Computed values

r2SCAN+rVV10 run on In_4 cluster on a 1T-PtSe2 monolayer, lowest heaped or upright form finished: shortest In-In internuclear distance in the cluster = 3.04 Å, shortest distance to a surface Se atom = 2.98 Å, Σq_Bader over the cluster atoms = 1.24 e, cluster-projected net spin moment, Hirshfeld scheme = 1.2 μB, adhesion energy from a single-point free-cluster reference at the supported geometry (positive if bound) = 2.63 eV
r2SCAN+rVV10 run on cluster of 3 indium atoms on the tungsten (110) surface with half a monolayer of oxygen ordered (2×1) in threefold hollow sites, lowest flat-lying form finished: shortest In-In internuclear distance in the cluster = 3.06 Å, shortest distance to a surface O atom = 2.61 Å, Σq_Bader over the cluster atoms = 1.01 e, cluster-projected net spin moment, Hirshfeld scheme = 0.0 μB, adhesion energy from a single-point free-cluster reference at the supported geometry (positive if bound) = 5.76 eV
r2SCAN+rVV10 run on 2-atom In cluster on clean Si(100), p(2×2) asymmetric-dimer reconstruction, lowest flat-lying form finished: shortest In-In internuclear distance in the cluster = 2.87 Å, shortest distance to a surface Si atom = 2.66 Å, Σq_Bader over the cluster atoms = 0.65 e, cluster-projected net spin moment, Hirshfeld scheme = 0.0 μB, adhesion energy from a single-point free-cluster reference at the supported geometry (positive if bound) = 4.99 eV